Calculated properties

Calculations on the AgPdSc (010) surface (Cmcm) (13.7 Å thick film) with DFT-LDA yield a density of states within about 0.2 eV of the Fermi level of 0.696 states/eV per atom.